crystal & symmetry & system & functional & result \\
\hline
cubic Cr$_4$GaNiSe$_8$ (100) surface & F-43m & top layer half a plane of Ni, then Cr$_2$Se$_4$ & r²SCAN & average surface formation energy 0.51 J m-2; mean direction-averaged surface stress (tensile positive) 0.6 N/m \\
orthorhombic CoCu$_2$LaBa$_2$O$_7$ (001) surface & Pmmm & top layer Cu, then 2 O and, on the other side, top layer Ba, then O & r²SCAN & average surface formation energy 1.00 J m-2; mean direction-averaged surface stress (tensile positive) 1.2 N/m \\
orthorhombic Al$_3$Co$_4$Ge (010) surface & Pmmm & top layer Co$_2$AlGe, then Co$_2$Al$_2$ and, on the other side, top layer Co$_2$Al$_2$, then Co$_2$AlGe & r²SCAN & average surface formation energy 1.95 J m-2; mean direction-averaged surface stress (tensile positive) 3.0 N/m \\
L12 Ni$_3$Si (100) surface & - & top layer NiSi, then 2 Ni and, on the other side, top layer 2 Ni, then NiSi & r²SCAN & average surface formation energy 2.70 J m-2; mean direction-averaged surface stress (tensile positive) 1.7 N/m \\
Bi3GeS6 & Cmc21 & (010) surface, ending in Ge over S and, on the other side, ending in 3 Bi over S & r2SCAN+rVV10 & average surface formation energy 0.27 J m-2; mean direction-averaged surface stress (tensile positive) 0.3 N/m \\
Mn3WO6 & R-3 & (02-21) surface, ending in O over Mn2O and, on the other side, ending in O over W & r2SCAN+U & average surface formation energy 1.09 J m-2; energy of occupied surface states above the valence band maximum 0.52 eV; energy separation of unfilled surface states below the conduction-band bottom 0.30 eV; mean direction-averaged surface stress (tensile positive) 0.1 N/m \\
tetragonal Ga$_3$InPd$_4$La$_2$ (001) surface & P-4m2 & top layer half a plane of Pd, then La and, on the other side, top layer half a plane of Pd, then InGa & r²SCAN & average surface formation energy 1.22 J m-2; mean direction-averaged surface stress (tensile positive) 0.6 N/m \\
tetragonal SnCd$_2$GeAs$_4$ (110) surface & I-4 & top layer As, then CdSn and, on the other side, top layer CdGeAs$_2$, then As & r2SCAN+rVV10 & average surface formation energy 0.70 J m-2; mean direction-averaged surface stress (tensile positive) 0.7 N/m \\
trigonal CuNi$_3$Sr$_2$Si$_2$ (10-11) surface & P3m1 & top layer half a plane of Ni, then Si and, on the other side, top layer half a plane of Ni, then Cu & r²SCAN & average surface formation energy 1.39 J m-2; mean direction-averaged surface stress (tensile positive) 0.7 N/m \\
tetragonal AgPt$_2$Pd$_3$ (001) surface & P4/mmm & top layer Pd, then Pt, Pd and Pt and, on the other side, top layer Ag, then Pd & r²SCAN & average surface formation energy 1.42 J m-2; mean direction-averaged surface stress (tensile positive) 1.4 N/m \\
orthorhombic PdMg$_4$La (100) surface & Pmma & top layer Mg, then Mg and LaMgPd and, on the other side, top layer Mg, then LaMgPd & r²SCAN & average surface formation energy 0.98 J m-2; mean direction-averaged surface stress (tensile positive) 0.5 N/m \\
monoclinic Ce$_5$C$_6$Br$_3$ (001) surface & C2/m & top layer Br, then Br and Ce and, on the other side, top layer C, then C & r²SCAN & average surface formation energy 0.70 J m-2; mean direction-averaged surface stress (tensile positive) -0.1 N/m \\
tetragonal Ir$_5$Mg$_2$GeB$_2$ (210) surface & P4/mbm & top layer Ir$_2$B$_2$, then Ir and, on the other side, top layer Mg, then Mg and Ir$_3$Ge & r²SCAN & average surface formation energy 2.18 J m-2; mean direction-averaged surface stress (tensile positive) 2.0 N/m \\
tetragonal Be$_4$Te$_3$Se (001) surface & P-4m2 & top layer half a plane of Be, then Se and, on the other side, top layer half a plane of Be, then Te, Be, Te, Be and Te & r²SCAN & average surface formation energy 0.75 J m-2; energy separation of unfilled surface states below the conduction-band bottom 0.46 eV; mean direction-averaged surface stress (tensile positive) -0.9 N/m \\
rhombohedral Tl$_2$Pd$_3$S$_2$ (01-12) surface & R-3m & top layer PdTl$_2$, then S and, on the other side, top layer S, then 2 Pd & r²SCAN & average surface formation energy 0.70 J m-2; mean direction-averaged surface stress (tensile positive) 0.6 N/m \\
orthorhombic ZnMg$_3$O$_4$ (010) surface & Pmmm & top layer MgZnO$_2$, then Mg$_2$O$_2$ and, on the other side, top layer Mg$_2$O$_2$, then MgZnO$_2$ & r²SCAN & average surface formation energy 1.03 J m-2; energy separation of unfilled surface states below the conduction-band bottom 0.64 eV; mean direction-averaged surface stress (tensile positive) 3.7 N/m \\
ZrRhSn & P-62c & (11-22) surface, ending in half a plane of Rh over Rh and Sn and, on the other side, ending in half a plane of Rh over ZrRh & r²SCAN & average surface formation energy 1.49 J m-2; mean direction-averaged surface stress (tensile positive) 2.0 N/m \\
half-Heusler SnCuMg (111) surface & - & top layer Sn, then Cu and, on the other side, top layer Mg, then Cu & r²SCAN & average surface formation energy 0.98 J m-2; mean direction-averaged surface stress (tensile positive) -0.9 N/m \\
hexagonal ZrNi$_2$Sb (10-10) surface & P6$_3$/mmc & top layer 2 Sb, then Ni$_2$Zr and, on the other side, top layer Ni$_2$Zr, then Ni$_2$Zr & r²SCAN & average surface formation energy 1.83 J m-2; mean direction-averaged surface stress (tensile positive) 2.6 N/m \\
BaPtSn3 & I4mm & (001) surface, ending in Ba over Sn and, on the other side, ending in Pt over 2 Sn & r²SCAN & average surface formation energy 0.83 J m-2; mean direction-averaged surface stress (tensile positive) -0.7 N/m \\
Na2In & C2221 & (001) surface, ending in Na over Na, Na and In and, on the other side, ending in Na over Na and In & r²SCAN & average surface formation energy 0.39 J m-2; mean direction-averaged surface stress (tensile positive) 0.4 N/m \\
tetragonal VHfSi (101) surface & P4/nmm & top layer Hf, then Hf and, on the other side, top layer V, then 2 Si & r²SCAN & average surface formation energy 2.90 J m-2; mean direction-averaged surface stress (tensile positive) 1.6 N/m \\
monoclinic V$_4$FeMnO$_{12}$ (010) surface & C2 & top layer 2 O, then MnV$_2$ and, on the other side, top layer 2 O, then FeV$_2$ & r2SCAN+U & average surface formation energy 0.53 J m-2; mean direction-averaged surface stress (tensile positive) -0.8 N/m \\
HfRh4Zn2Si & P4/mmm & (100) surface, ending in Rh2ZnSi over HfRh2Zn and, on the other side, ending in HfRh2Zn over Rh2ZnSi & r²SCAN & average surface formation energy 1.96 J m-2; mean direction-averaged surface stress (tensile positive) 4.2 N/m \\
monoclinic AlGaCu$_2$Se$_2$S$_2$ (001) surface & C2 & top layer CuGaSe$_2$, then CuAlS$_2$ and, on the other side, top layer CuAlS$_2$, then CuGaSe$_2$ & r²SCAN & average surface formation energy 0.50 J m-2; mean direction-averaged surface stress (tensile positive) 0.4 N/m \\
tetragonal Zn$_2$AuPd (001) surface & P4/mmm & top layer Zn, then Pd and, on the other side, top layer Au, then Zn & r²SCAN & average surface formation energy 1.20 J m-2; mean direction-averaged surface stress (tensile positive) 1.9 N/m \\
MnFe6Ga & P-6m2 & (10-11) surface, ending in 2 Fe over 2 Fe and FeGa and, on the other side, ending in MnFe over FeGa & r²SCAN & average surface formation energy 2.16 J m-2; mean direction-averaged surface stress (tensile positive) 0.9 N/m \\
neodymium osmium silicide (NdOs₂Si₂) & I4/mmm & (001) surface plane, Si termination above 2 Os and, on the other side, Nd termination above Si & r²SCAN & average surface formation energy 1.63 J m-2; mean direction-averaged surface stress (tensile positive) 0.3 N/m \\
trigonal HgAs$_2$ (0001) surface & P-3m1 & top layer Hg, then As and, on the other side, top layer As, then As & r2SCAN+rVV10 & average surface formation energy 0.19 J m-2; cleavage energy 24.2 meV/Å^2; mean direction-averaged surface stress (tensile positive) 0.1 N/m \\
trigonal Sn$_2$CuPt (10-11) surface & P-3m1 & top layer Pt, then Sn and, on the other side, top layer Sn, then Cu & r²SCAN & average surface formation energy 1.23 J m-2; mean direction-averaged surface stress (tensile positive) 0.6 N/m \\
orthorhombic RuMgO$_4$ (100) surface & Pnc2 & top layer Mg, then O and, on the other side, top layer O, then O and Ru & r²SCAN & average surface formation energy 1.22 J m-2; mean direction-averaged surface stress (tensile positive) -2.6 N/m \\
Ca2PdPtSn4 & Amm2 & (100) surface, ending in Sn over CaPt and, on the other side, ending in Sn over CaPd & r²SCAN & average surface formation energy 0.77 J m-2; mean direction-averaged surface stress (tensile positive) 1.6 N/m \\